Calculated properties

Calculations on a nickel-on-aluminum substitution (NiAl) in beta-Al₂TiO₅ (space group Cmcm) (dopant: Ni, 25%) with LDA yield a total spin magnetic moment of the cell of 1 Bohr magnetons and a highest spin moment of any atom of 0.709 Bohr magnetons.
Calculations on an antimony-on-manganese substitution (SbMn) in Na₂MnGeO₄ (space group Pc) (substituted fraction x = 1/4) with r2SCAN yield a total spin magnetic moment of the cell of 16 Bohr magnetons and a highest spin moment of any atom of 4.191 Bohr magnetons.
With TASK, we obtain for a neutral oxygen-site vacancy (VO) (site 2 of 4) in YTiSi₂O₇ (space group C2) (33 atoms per supercell) a total spin magnetic moment of the cell of 3 Bohr magnetons and a highest spin moment of any atom of 0.944 Bohr magnetons.
Calculations on a chromium-on-silver substitution (CrAg) in AgNCO (space group Cmcm) (dopant: Cr, 12.5%) with vdW-DF yield a total spin magnetic moment of the cell of 4.92 Bohr magnetons and a highest spin moment of any atom of 3.953 Bohr magnetons.